Simulation summary

Cd2Se7O16 in P1 was studied in r²SCAN, where its volume equals 16 Å³ per atom. InGaTeO6 in P312 (temperature: 300) was studied in Boltzmann equation in r²SCAN, where its mean lattice thermal conductivity in r2SCAN at 300 K equals 15.0 W/(m K), its lattice thermal conductivity in its worst direction at 300 K by the Boltzmann equation in r2SCAN equals 13.81 W/(m K), its ratio of the best direction's lattice thermal conductivity to the worst's at 300 K by the Boltzmann equation in r2SCAN equals 1.13, its mean width of the phonons, as a share of their frequency, at 300 K by the Boltzmann equation in r2SCAN equals 1.13 % and its share of the lattice thermal conductivity that is tunnelling between modes at 300 K by the Boltzmann equation in r2SCAN equals 1.39 %. Fe2Ga3N5 in I-4m2 was studied in GGA-PBEsol, where its volume equals 10 Å³ per atom. Within rev-vdW-DF2, BiAsTe2S in R3m is found to have a density of 6.63 g/cm³ and an energy above competing phases of 27 meV/atom. Y2FeCo3Si4 in C222 was studied in r²SCAN, where its theoretical band gap equals 0.0 eV. Within r²SCAN+rVV10, MgZnGe2P4 in I-4 is found to have a shear modulus of 43 GPa and a Young's modulus of 109 GPa. Within r²SCAN, SnGeTe2 in R3m is found to have a density of 5.63 g/cm³, an energy above competing phases of 11 meV/atom and a cohesive energy of 3.07 eV/atom. Within Boltzmann equation in the hybrid HSE06, KZnGa3P4 in P3m1 is found to have a share of the lattice thermal conductivity that is tunnelling between modes at 300 K by the Boltzmann equation in HSE06 of 3.03 % and a mean width of the phonons, as a share of their frequency, at 300 K by the Boltzmann equation in HSE06 of 1.37 %.